Crystal, Case, Theory, Remark, Result
4H-carborundum, "nearest-neighbor Mg(Si)–C(Si) pair, 4H polytype, charge -2, C1 symmetry, local vibrational mode: the highest of 4, mostly of atoms other than the defect's C, in a phonon gap", RPBE at r2SCAN's lattice, "its lab check passed, but had no case like this", harmonic vibrational frequency 715 1/cm
clean W(110), "band of the symmetric C-H stretch of CH2 bonded to C and Ru (2 modes per cell) at the reacting site after the step Ru(dmbd)(CO)3 → Ru(dmbd)(CO)2* + CO* (dmbd = 2,3-dimethylbutadiene), in-plane cell area of 1.1 nm²", DFT (PBEsol), such values missed their lab check in r2SCAN+rVV10; the product may have lower forms, intensity-weighted centroid of the harmonic frequencies 3034 1/cm
α-cristobalite SiO2(101) with 4.9 single silanols per nm², "band of the antisymmetric Si-O stretch of O bonded to La and two Si (one mode per cell) at the reacting site after the step La-O-H* + Hf(NMe2)4 → La-O-Hf(NMe2)3* + HNMe2 (earlier: LaCp3 binds at O-H and loses Cp as CpH, then H2O replaces the grafted group's Cp with OH, releasing CpH (twice)), 1.6 nm² cell", DFT (PBEsol), "such values missed their lab check in r2SCAN+rVV10; another conformer than in r2SCAN+rVV10; other bonds also changed, which the equation doesn't show; the product may have lower forms", harmonic frequency 1037 1/cm
clean Ru(0001), "band of the antisymmetric deformation of CH3 bonded to three Ru (2 modes per cell) at the reacting site before the step Me* → CH2* + H* (earlier: Me is adsorbed alone), in-plane cell area of 1.0 nm²", r2SCAN+rVV10, such values missed their lab check in r2SCAN+rVV10, intensity-weighted centroid of the harmonic frequencies 1318 1/cm; harmonic frequency with H replaced by D 957 1/cm
otherwise hydrogen-covered silicon (110) face, "band of the Si-H stretch of SiH bonded to three Si (2 modes per cell) beside the reacting site before the step SiH3Cl(g) → SiH3* + Cl* (at two bonded surface atoms (bare Si and bare Si)), in-plane cell area of 1.3 nm²", DFT (PBEsol), -, intensity-weighted centroid of the harmonic frequencies 2082 1/cm
2H-moly disulfide, "nearest-neighbor Hᵢ–O(S) pair, 2H polytype, at the measured lattice, charge 0, Cs symmetry, local vibrational mode: the 3rd highest of 4, a bend or wag of H across its bond to O", r2SCAN meta-GGA, -, harmonic vibrational frequency 666 1/cm; harmonic vibrational frequency of the deuterated defect (H → D) 515 1/cm; ¹⁸O-labelled mode wavenumber in the harmonic approximation (label replacing the ¹⁶O of the defect) 660 1/cm
a-Si₃N₄ with 4.3 NH₂ sites/nm² and 4.3 NH sites/nm², "band of the antisymmetric N-H stretch of weakly hydrogen-bonded NH2 bonded to Si (one mode per cell) at the reacting site after the step N-H* + Hf(NMe2)4 → N-Hf(NMe2)3* + HNMe2, in-plane cell area of 1.2 nm²", rev-vdW-DF2, "such values missed their lab check in r2SCAN+rVV10; one small patch, and a learned potential made the glass; the product may have lower forms", harmonic frequency 3450 1/cm
bare Mo(110), "band of the torsion of CH3 bonded to three Mo (one mode per cell) at the reacting site after the step InMe3 → InMe2* + Me*, 1.1 nm² cell", r2SCAN+rVV10, such values missed their lab check in r2SCAN+rVV10; the product may have lower forms, harmonic frequency 488 1/cm; harmonic frequency with H replaced by D 347 1/cm